Crystal & Symmetry & Case & Functional & Remark & Result \\
\hline
interstitial Rh atom in amorphous hydrogenated silicon carbonitride, a-SiCN:H, containing 21 at.% H & - & net charge -1, Fermi energy at midgap, cell average over ground-state sites & HSE06 on r2SCAN geometries & not checked against measurements; the glass is a bond-switching model; the guest binds to a flaw of the glass in some cells & solution energy relative to a free Rh atom -5.49 eV \\
cubic VC & Fm$\bar{3}$m & one O atom captured by the C monovacancy, O neighboring 6 V, incl. C vacancy formation, μ_O from O$_{2}$(g), μ_C from pure C & RPBE on rescaled r2SCAN geometries & not checked against measurements; run without spin, though r2SCAN would give the crystal moments & solution energy E$_{sol}$ excluding zero-point energy -2.77 eV; solution energy E$_{sol}$ with r²SCAN ZPE -2.75 eV \\
orthorhombic IrSi & Pnma & Pt$_{Si}$ defect, chemical-potential range limited by precipitation of the pure elements or by vacancies forming spontaneously, without other compounds as competing phases & optB86b-vdW on r2SCAN geometries & not checked against measurements & dissolution energy of Pt from bulk Pt (Ir-rich) 1.53 eV; dissolution energy of Pt from bulk Pt (Si-rich) 2.83 eV \\
hexagonal Ti$_{2}$AlN & P6$_{3}$/mmc & Y$_{Ti}$ defect & optB86b-vdW on r2SCAN geometries & not checked against measurements & heat of solution of yttrium (references: bulk Y and bulk Ti) 1.57 eV \\
single interstitial Ba atom in a-Si$_{2}$N$_{2}$O & - & net charge +2, Fermi energy at midgap, cell average over ground-state sites & HSE06 on r2SCAN geometries & not checked against measurements; a learned potential made the glass & solution energy relative to a free Ba atom -3.46 eV \\
hexagonal MoP & P$\bar{6}$m2 & Rh$_{Mo}$ defect & optB86b-vdW on r2SCAN geometries & not checked against measurements & heat of solution of rhodium (references: bulk Rh and bulk Mo) 1.15 eV \\
hexagonal Ta$_{5}$N$_{6}$ & P6$_{3}$/mcm & one F atom captured by the Ta monovacancy, most stable of the nonequivalent Ta vacancy sites, F with 2 Ta and 4 N neighbors, including vacancy formation, F and Ta chemical potentials set by F$_{2}$ gas and pure Ta & PBEsol on rescaled r2SCAN geometries & not checked against measurements; the real crystal is probably full of vacancies, unlike this ideal one; a site further from the vacancy may bind it more & solution energy E$_{sol}$ excluding zero-point energy 0.67 eV; solution energy E$_{sol}$ with r²SCAN ZPE 0.72 eV \\
orthorhombic ZrSi$_{2}$ & Cmcm & Ir$_{Si}$ defect, lowest-energy inequivalent site, rich limits bounded by the elemental phases or spontaneous vacancy formation, competing compounds not considered & optB86b-vdW on r2SCAN geometries & not checked against measurements & dissolution energy of Ir from bulk Ir (Zr-rich) -1.13 eV; dissolution energy of Ir from bulk Ir (Si-rich) -0.12 eV \\
hexagonal VN & P$\bar{6}$m2 & one F atom captured by the N monovacancy, F adjacent to 6 V and 8 N, including the cost of creating the N vacancy, relative to gas-phase F$_{2}$ and pure nitrogen & RPBE on rescaled r2SCAN geometries & not checked against measurements & solution energy E$_{sol}$ excluding zero-point energy 0.33 eV; solution energy E$_{sol}$ with r²SCAN ZPE 0.37 eV \\
single interstitial Ga atom in a-Mo$_{2}$C & - & starting positions at the largest voids, after relaxation, mean over sites & r²SCAN & not checked against measurements; a learned potential made the glass & solution energy with bulk gallium as the reference state 1.22 eV \\
tetragonal Nb$_{4}$N$_{3}$ & I4/mmm & Fe$_{N}$ defect, lowest-energy inequivalent site, rich limits bounded by the elemental phases or spontaneous vacancy formation, competing compounds not considered & optB86b-vdW on r2SCAN geometries & not checked against measurements & dissolution energy of Fe from bulk Fe (Nb-rich) 2.81 eV; dissolution energy of Fe from bulk Fe (N-rich) 5.49 eV \\
amorphous Hf2Si2O5N2 & - & one Ar atom, at one cell's lowest site, centred 2.68 Å from the nearest atom of the undisturbed glass, closest contact Ar to O 2.84 Å & PBE0-D3(BJ) on r2SCAN+rVV10 geometries & not checked against measurements; a learned potential made the glass & energy of solution from the gas phase (negative if energetically favourable) 0.12 eV \\
cubic WN & Pm$\bar{3}$m & Pt$_{W}$ defect & optB86b-vdW on r2SCAN geometries & not checked against measurements & heat of solution of platinum (references: bulk Pt and bulk W) 3.19 eV \\
cubic ScAl & Pm$\bar{3}$m & Os$_{Al}$ defect & PBEsol on r2SCAN geometries & not checked against measurements & heat of solution of osmium (references: bulk Os and bulk Al) -0.38 eV \\
hexagonal Ti$_{5}$Si$_{3}$ & P6$_{3}$/mcm & Mg$_{Si}$ defect, chemical-potential range limited by precipitation of the pure elements or by vacancies forming spontaneously, without other compounds as competing phases & r²SCAN & not checked against measurements & dissolution energy of Mg from bulk Mg (Ti-rich) 1.44 eV; dissolution energy of Mg from bulk Mg (Si-rich) 3.62 eV \\
single interstitial Co atom in a-MgSiO$_{3}$ & - & net charge +2, Fermi energy at midgap, cell average over ground-state sites & PBEsol on r2SCAN geometries & not checked against measurements; a learned potential made the glass; the glass settled further in some cells & solution energy with bulk cobalt as the reference state 2.62 eV; solution energy relative to a free Co atom -3.20 eV \\